Calculated properties

At the RPBE level, diffusion of the pair of substitutional O and a vacancy on N sites along the Σ17 (410)[001] symmetric tilt grain boundary in rock-salt TiN (remark: not checked against measurements) shows a defect formation energy at the boundary minus that of the same defect in bulk TiN of -0.08 eV.